{"formula": "1T-PdTe₂", "case": "beryllium incorporated on the palladium sublattice, 1 out of 9", "xc": "PET-MAD-S 1.6 (machine-learned potential)", "ΔE_sub [eV]": 1.16}
{"formula": "TaMoRu₃Pt₃", "sg": "P6̄m2, no. 187", "case": "cobalt incorporated on the platinum sublattice, 1 out of 9", "xc": "TM", "remark": "doubtful: it includes the strain energy of another functional's geometry", "ΔE_sub [eV]": 0.61}
{"formula": "YSc₂Rh₃", "sg": "P4/mmm, no. 123", "case": "gold incorporated on the rhodium sublattice (13-fold site), 1 out of 12", "xc": "r2SCAN meta-GGA", "ΔE_sub [eV]": 0.43}
{"formula": "MoPtNi2", "sg": "Pnma", "case": "Au substituting for Pt, 1 in 8", "xc": "N12", "remark": "doubtful: it includes the strain energy of another functional's geometry", "ΔE_sub [eV]": 1.13}
{"formula": "MnZnGa₂", "sg": "P4/mmm, no. 123", "case": "rhenium incorporated on the manganese sublattice, 1 out of 8", "xc": "MACE-MPA-0 (machine-learned potential)", "ΔE_sub [eV]": 0.85}
{"formula": "Ta₃Si", "sg": "P1, no. 1", "case": "scandium incorporated on the tantalum sublattice (4-fold site), 1 out of 24", "xc": "HSE06 hybrid DFT", "remark": "doubtful: it includes the strain energy of another functional's geometry", "ΔE_sub [eV]": 0.17}
{"formula": "CoPtGe₂", "sg": "P2₁/m, no. 11", "case": "gold incorporated on the cobalt sublattice, 1 out of 8", "xc": "SevenNet-l3i5 (machine-learned potential)", "ΔE_sub [eV]": 0.89}
{"formula": "D024 TiPd3", "sg": "P63/mmc", "case": "W substituting for Pd (site 2 of 2), 1 in 36", "xc": "DFT (PBEsol)", "remark": "doubtful", "ΔE_sub [eV]": 2.32}
{"formula": "Hf₄BiAsP₂", "sg": "P6̄m2, no. 187", "case": "tantalum incorporated on the hafnium sublattice (3-fold site), 1 out of 16", "xc": "DFT-LDA", "remark": "doubtful: it includes the strain energy of another functional's geometry", "ΔE_sub [eV]": 1.24}
{"formula": "Sn₅TeSe₅", "sg": "P1̄, no. 2", "case": "sulfur incorporated on the selenium sublattice (site 1 of 3), 1 out of 15", "xc": "HSE06 hybrid DFT", "ΔE_sub [eV]": -0.12}
{"formula": "Sr₃LaTaAl₃O₁₂", "sg": "Amm2, no. 38", "case": "tin incorporated on the aluminum sublattice (site 2 of 2), 1 out of 6", "xc": "PET-MAD-S 1.6 (machine-learned potential)", "ΔE_sub [eV]": 2.10}
{"formula": "Cu2ZnSnSe4", "sg": "I-42m", "case": "O substituting for Se, 1 in 16", "xc": "r2SCAN+rVV10", "ΔE_sub [eV]": -0.54}